Calculated properties

Task: estimate the DFT-r2SCAN result for Ba$_2$MnO$_5$C (Pc).
Answer: total magnetic moment per atom 0.00 μ_B/atom

Q: What does DFT-r2SCAN give for Na3AcO3 (Pm-3m)?
A: The total magnetic moment per atom is 0.00 μ_B/atom.